## regular Si-N bond near the interface of nitrided SiO2 on the polar faces of 4H-SiC, 0.3 Å into the amorphous SiO2 from interface 1, the Si face, (0001), of 4H-SiC against nitrided SiO2, total charge 0, reaction: Si-N + H2 → Si-H + H-N
r2SCAN results
remark: one path at one site in one model; more than one step, with one saddle converged; not checked against measurements
forward reaction barrier: 1.89 eV
backward barrier: 1.14 eV